ordered Hf0.5Zr1.5SnN (P3m1, trigonal), neutral Zr(Hf), 32-atom cell, μi = μi(pure element) by r2SCAN → E_f -0.26 eV
silver gold gallium fluoride Ag2AuGaF6 (C2/m, monoclinic), neutral O(i), 30-atom cell, μi = μi(pure element) by r2SCAN → E_f 1.70 eV
Ti2ZnSn intermetallic (P4/mmm, tetragonal), neutral V(Sn), 32-atom cell, μi = μi(pure element) by PET-MAD-S 1.6 (machine-learned potential) → E_f 3.00 eV
CdSn3O4 (P21/m), neutral Sn-on-Cd antisite, 32-atom cell, from the pure elements by MACE-MPA-0 (machine-learned potential) (remark: doubtful: it includes the strain energy of another functional's geometry) → E_f -1.22 eV
ordered SrAuP0.5As0.5 (P-6m2, hexagonal), neutral Li(i), 24-atom cell, μi = μi(pure element) by r2SCAN → E_f 1.49 eV
Au4In5Sn3 intermetallic (Fmm2, orthorhombic), neutral V(In) (site 1 of 3), 24-atom cell, μi = μi(pure element) by LDA (remark: doubtful: it includes the strain energy of another functional's geometry) → E_f 1.24 eV
ordered Ga0.375Al0.625As (Cm, monoclinic), neutral V(As) (site 6 of 6), 32-atom cell, μi = μi(pure element) by PBEsol → E_f 3.67 eV
yttrium tin telluride Y5SnTe4 (I4/m, tetragonal), neutral V(Y) (next to 2 Sn and 4 Te), 30-atom cell, μi = μi(pure element) by r2SCAN → E_f 1.64 eV
scandium tin oxide Sc3SnO (Pm-3m, cubic), neutral V(Sn), 35-atom cell, μi = μi(pure element) by HSE06 (remark: doubtful: it includes the strain energy of another functional's geometry) → E_f 2.82 eV
V2WMoS8 (P3m1), neutral Mo-on-V antisite (site 1 of 2), 36-atom cell, from the pure elements by rVV10 → E_f 0.28 eV
ordered Cd0.25Zn0.75S0.25Te0.75 (Pm, monoclinic), neutral V(Te) (site 2 of 3), 32-atom cell, μi = μi(pure element) by r2SCAN → E_f 3.48 eV
titanium cobalt boride TiCo2B4 (Immm, orthorhombic), neutral V(B) (3-fold site), 35-atom cell, μi = μi(pure element) by r2SCAN → E_f 2.50 eV
cubic perovskite SrFeO3 (Pm-3m), neutral Fe-on-Sr antisite, 35-atom cell, from the pure elements by r2SCAN → E_f 5.74 eV
TaNbMoRh intermetallic (F-43m, cubic), neutral V(Rh), 32-atom cell, μi = μi(pure element) by OFR2 (remark: doubtful: it includes the strain energy of another functional's geometry) → E_f 2.76 eV
Al2S3 (R-3), neutral S vacancy, 70-atom cell, Al-rich by AM05 (remark: doubtful: it includes the strain energy of another functional's geometry) → E_f 2.11 eV
vanadium niobium molybdenum oxide VNbMo2O10 (P4mm, tetragonal), neutral Vac(O) (next to 1 Mo and 1 Nb), 28-atom cell, μi = μi(pure element) by LDA (remark: doubtful: it includes the strain energy of another functional's geometry) → E_f 5.93 eV